First-principles data

1. (101) surface of α-cristobalite SiO₂ with 4.9 Q³ silanols per nm², reaction La-O-H* + ZrCl4 → La-O-ZrCl3* + HCl (next cycle's ligand exchange; following O-H* + LaCp3 → O-La(C5H5)2* + CpH and then O-La(C5H5)2* + H2O → O-La(C5H5)(OH)* + CpH and then O-La(C5H5)(OH)* + H2O → O-La(OH)2* + CpH; the grafted La is bonded to two O and two OH of the surface), lateral cell size 1.63 nm²: rev-vdW-DF2//r2SCAN+rVV10 (remark: r2SCAN+rVV10 missed its lab check on barriers; a lower path may exist; the starting surface has a lower form) E(TS) − E(adsorbed reactants) 1.05 eV, barrier height measured from the separated reactants -0.95 eV, ΔE‡_rev (from an intermediate) 0.28 eV, overall energy barrier including desorption (largest rise from any state to a subsequent one) 1.26 eV
2. β-Si3N4(0001) with 6.0 OH and 6.0 NH per nm², etch step (*N)Si(OH)3 + H2O(g) → *NH + Si(OH)4(g) (H2O breaking the last Si-N back bond; once the site has reacted with 2 H2O), 1.50 nm² cell: HSE06-D3(BJ)//r2SCAN+rVV10 with a ωB97M-V cluster correction (remark: r2SCAN+rVV10 missed its lab check on barriers; the reference surface relaxed to a lower form; the surface is metastable, as it has a lower form) E(TS) − E(adsorbed reactants) 2.00 eV, energy of the transition state with respect to the infinitely separated reactants 1.40 eV, Ea,rev (from adsorbed products) 2.52 eV
3. mono-H-terminated Ge(111), one H per top-layer Ge, etch step (*Ge)3GeBr + Br(g) → (*Ge)2GeBr2 + *Ge• (Br• breaking the Ge-Ge back bond), A = 1.25 nm² per surface cell: HSE06-D3(BJ)//r2SCAN+rVV10 (remark: this method missed its lab check on barriers; a barrierless path may exist; its electronic state is in doubt; semilocal DFT tends to lower or remove radicals' barriers; the products lie above the transition state; the saddle covers only part of the step; the saddle may be that of another motion) activation energy from the initial state 0.15 eV, maximum energy climb along the reaction path, from any state to a later one 0.17 eV
4. H/4H-SiC(0001) at a coverage of one H on every surface Si site, etch step (*C)3Si• + CH3F(g) → (*C)3SiF + CH3(g) (the dangling bond taking F from CH3F), 0.98 nm² slab model: RPBE//r2SCAN+rVV10 (remark: r2SCAN+rVV10 missed its lab check on barriers; a barrierless path may exist; on the hexagonally stacked one of this polytype's two terraces; semilocal DFT tends to lower or remove radicals' barriers) E(TS) − E(adsorbed reactants) 0.67 eV, energy of the transition state with respect to the infinitely separated reactants 0.70 eV, Ea,rev (from adsorbed products) 2.10 eV
5. bare amorphous InGaZnO4, reaction N2H4 → NHNH2* + H* (dissociative adsorption), 1.16 nm² cell: rev-vdW-DF2//r2SCAN+rVV10 (remark: r2SCAN+rVV10 missed its lab check on barriers; a lower path may exist; one patch of a glass that a learned potential made) E(TS) − E(adsorbed reactants) 0.99 eV, barrier height measured from the separated reactants -0.96 eV, reverse barrier 0.24 eV
6. bare (110) surface of rutile GeO₂, etch step Br2(g) → Br (on 1 Ge) + Br (on 1 O) (Br2 breaking its Br-Br bond), 1.07 nm² slab model: RPBE//r2SCAN+rVV10 (remark: not checked against measurements; may be too low, as electrons may enter the slab's coarsely sampled conduction band; sensitive to the slab's thickness) E(TS) − E(adsorbed reactants) 1.41 eV, energy of the transition state with respect to the infinitely separated reactants 1.49 eV, reverse barrier 0.79 eV, ΔE‡_overall (maximum of Ej − Ei with state j after state i) 1.49 eV
7. Si(100)-2×1 slab with the dangling bond of every dimer atom saturated by one H, reaction Si-H* + Y(MeCp)3 → Si-Y(MeCp)2* + MeCpH (ligand exchange on a hydrogen-ended surface), lateral cell size 1.18 nm²: HSE06-D3(BJ)//r2SCAN+rVV10 (remark: not checked against measurements) E(TS) − E(adsorbed reactants) 1.04 eV, barrier height measured from the separated reactants 0.26 eV, activation barrier for the reverse reaction, starting from the adsorbed products 0.05 eV, overall energy barrier including desorption (largest rise from any state to a subsequent one) 1.36 eV
8. Ga₂O₃ in non-crystalline form, reaction Ga-O + NH3 → Ga-NH2 + H-O of one molecule with one Ga-O bond, attack at Ga 4-fold coordinated by O, leaving O 2-fold coordinated by Ga with a 103° bond angle, one 1.79 Å bond chosen for low TS and product energies: r2SCAN+rVV10 (remark: barely checked against measurements; a learned potential made the glass; other bonds change too; probably about 0.2 eV too low, to judge by coupled cluster on molecules; the search is unsure in glasses with a metal; the attacked bond doesn't fully break) barrier to reaction from the molecule's energetically most favourable state beside the bond 0.85 eV
9. β2 phase of the otherwise clean GaAs(001)-(2×4) surface, reaction Ga(C2H5)2* → GaC2H5* + H* + C2H4(g) (β-hydride elimination; the group's β H atom goes to a surface As atom that is two bonds from its site) at a threefold atom at the trench's edge and the dimer atom that it bears (Ga-H and As-Ga(C2H5)2), lateral cell area of 2.55 nm²: r2SCAN+rVV10 (remark: not checked against measurements) activation energy from the start of the reaction path 2.28 eV, Ea,rev (from adsorbed products) 0.45 eV, overall energy barrier including desorption (largest rise from any state to a later one) 2.31 eV